- Si(OH)₃-OSi(OH)₃ + NH₄⁺/F⁻ (aqueous Si–O cleavage, SiO₂ cluster model), 3 additional explicit water molecules, 1 M preassociated etchant, associative pathway: ωB97M-V/SMD//B3LYP-D4 (remark: this method missed its lab check) reactant-complex free energy at 25 °C, referenced to the free reactants 1.2 kJ/mol, ΔG_TS1 relative to the sum of the isolated reactants (Si–F bond making, T = 25 °C) 26.8 kJ/mol, relative Gibbs energy of the intermediate adduct (25 °C, separated reactants taken as zero) 9.8 kJ/mol, free energy of the second transition state (Si–O bond breaking) relative to the isolated reactants at 25 °C 46.9 kJ/mol, Gibbs free energy of the product complex relative to the separated reactants at 25 °C 23.6 kJ/mol
- atomic H adsorbed on Ni/Si-terminated NiSi(111) precovered with 2.6 H per nm², A = 1.54 nm²: r²SCAN+rVV10//rev-vdW-DF2 (remark: the same calculation in rev-vdW-DF2 missed its lab check on clean surfaces; the layer rearranges into a higher form than its reference, and a lower one may exist) formation energy relative to H₂(g) -0.32 eV
- fcc Cu(111) / W-terminated W5Si3-type W5Si3(110) junction, bottom layer first, 12 lower to 2 upper surface cells, strain at most 1.8%, close-packed rows parallel: r2SCAN meta-GGA (remark: an idealized interface; a lower structure may exist) d_int between the lower Cu and the upper W₅Si₃ 1.71 Å, nearest-neighbour Cu–Si distance from the lower Cu to the upper W₅Si₃ 2.31 Å, nearest-neighbour Cu–W distance from the lower Cu to the upper W₅Si₃ 2.53 Å
- step in which adsorbed IrF₅ and adsorbed AlH₃F react to give adsorbed IrHF₅ and adsorbed AlH₂F on Al/Ir-terminated IrAl(110): optB88-vdW//rev-vdW-DF2 (remark: this method puts whole depositions too far uphill; a bond is so stretched that an adsorbate may be little more than its pieces) reaction energy E_rxn, non-interacting separate adsorbates 0.64 eV
- the Al vacancy on Al/Sc-terminated L12 Al3Sc(100), ideal cut, lowest-energy termination: RPBE + transition-state theory with r²SCAN vibrations (remark: the same calculation in r2SCAN missed its lab check on pure metals' adatoms; uses lower magnetic states in which it wasn't relaxed) log10 D_defect (cm²/s) at 300 °C -20.6, log₁₀ δD (surface mass transport, cm³/s, 100 °C, stoichiometric) -53.4, log₁₀ δD (surface mass transport, cm³/s, 300 °C, stoichiometric) -37.1, log₁₀ δD (surface mass transport, cm³/s, 400 °C, stoichiometric) -32.5
- Zr₂TlC MAX phase, r2SCAN-optimized geometry: HSE06 + Boltzmann transport with a constant relaxation time (remark: the same calculation in r2SCAN missed its lab check on Hall coefficients for a constant mean free path; so anisotropic that a polycrystal's value can lie far from the mean) ordinary low-field Hall coefficient RH for B ∥ a at 295 K (negative for electrons) 4.42 ×10⁻¹⁰ m³/C, low-field ordinary RH (295 K, H ∥ c) 2.96 ×10⁻¹⁰ m³/C, orientationally averaged weak-field ordinary Hall coefficient at 295 K 3.93 ×10⁻¹⁰ m³/C
- CH₃CH(C)CH₃ adsorbed on an aluminum-terminated γ-TiAl(110) slab: rev-vdW-DF2 Bader charge on the adsorbate (net) -1.84 e, Δφ on adsorption at 1.37 nm² per adsorbate -0.28 eV, wavenumber of the stiffest harmonic adsorbate mode 3000 cm-1
- Ga–Ru pair (neutral atoms, isolated), lowest electronic state found, relative to the separated-atom limit: scalar-relativistic LDA (remark: not checked against measurements) interatomic potential at 0.3 Å 8574.3 eV, interatomic potential at 0.35 Å 5750.4 eV, interatomic potential at 0.4 Å 3979.9 eV, interatomic potential at 0.45 Å 2863.0 eV, interatomic potential at 0.5 Å 2088.2 eV, interatomic potential at 0.6 Å 1088.4 eV
- hydroxylated α-cristobalite SiO₂(101) (4.9 OH/nm², single silanols), etch step (*CH2)(*O)2SiF + HF(g) → (*CH2)(*O)SiF2 + *OH (HF breaking the Si-O back bond; CH2 in place of one of the site's O neighbours), in-plane cell area of 1.63 nm²: HSE06-D3(BJ)//r²SCAN+rVV10 with a ωB97M-V cluster correction (remark: not checked against measurements) pre-reaction adsorption energy (negative = favorable) -0.69 eV, E(product) − E(separated reactants) 0.18 eV
- SiBr₂N(CH₃)₂(ads) → N(CH₃)₂(ads) + SiBr₂(ads) on Si-terminated t-WSi₂(112): harmonic transition-state theory on optB88-vdW//rev-vdW-DF2 (remark: the same calculation in rev-vdW-DF2 missed its lab check on barriers) log10 of the rate constant of the forward reaction in s⁻¹ at 200 °C 11.6, log10 of the rate constant of the forward reaction in s⁻¹ at 300 °C 11.8, log10 of the rate constant of the forward reaction in s⁻¹ at 400 °C 12.1, 300 °C reverse rate constant per site at unit coverages, log10(k/s⁻¹) 10.2
- gas-phase dissociation GaMe(NHMe)⁺ → Ga(NHMe)⁺ + CH3: ωB97M-V//ωB97X-D3(BJ) (remark: not checked against measurements) fragmentation energy at 0 K 2.76 eV
- 2×1-reconstructed Si(100) with both atoms of each dimer terminated by one H apiece, reaction Si-H* + Si2Cl6 → Si-Si(SiCl3)Cl2* + HCl, 1.18 nm² supercell, gas pressure 10 Pa: transition-state theory on ωB97M-V//r²SCAN+rVV10 (remark: r2SCAN+rVV10 missed its lab check on sticking probabilities; with estimated vibrations) base-10 logarithm of the per-site net rate in s⁻¹ at 150 °C, assuming no competing reactions -18.2, base-10 logarithm of the per-site net rate in s⁻¹ at 250 °C, assuming no competing reactions -14.9, base-10 logarithm of the per-site net rate in s⁻¹ at 350 °C, assuming no competing reactions -12.6, base-10 logarithm of the per-site net rate in s⁻¹ at 450 °C, assuming no competing reactions -10.9
- 3C-SiC in F-43m, Fe on Si's site, neutral: HSE06 (partly with r²SCAN force constants) + T-matrix and Boltzmann transport (remark: the same calculation in r2SCAN missed its lab check; may not be converged in the phonon mesh; from a small supercell, whose images affect the defect strongly) lattice heat conductivity for 1 × 10¹⁷ defects per cubic centimetre at 300 K 540 W m⁻¹ K⁻¹, κ_lat(300 K) at a defect concentration of 1×10¹⁸ cm⁻³ 532 W m⁻¹ K⁻¹, lattice thermal conductivity at 300 K for a defect concentration of 1 × 10¹⁹ cm⁻³ 472 W m⁻¹ K⁻¹, 300 K lattice thermal conductivity at a defect density of 1E20 cm-3 304 W m⁻¹ K⁻¹, κL at 300 K with 1 × 10²¹ defects/cm³ 146 W m⁻¹ K⁻¹
- Σ51 (117)[1-10] symmetric tilt grain boundary in CsCl-type NiAl: GGA-PBEsol (remark: not checked against measurements) excess energy of the grain boundary per unit area 1.072 J m⁻²
- bixbyite In2O3 in Ia-3, Sn on In's site next to interstitial O, charge +1, on the In site with 6 O at 2.13 to 2.23 Å, atom: In with 7 O at 2.15 to 2.23 Å, 2.2 Å from the defect: HSE06 ΔSCF on r²SCAN geometries (remark: such values missed their lab check, which had only other elements) In 3d core-level shift relative to the same site in the perfect crystal 0.31 eV, In 3d XPS chemical shift vs. the mean of all indium sites in the defect-free crystal 0.33 eV
- H_i defect in amorphous In-Ga oxide, cation ratio In:Ga = 1:2, avg. over sites: HISS (remark: a learned potential made the glass; not checked against measurements) charge transition level ε(+1/-1) below the CBM with the -1 state restricted to the hydride -0.37 eV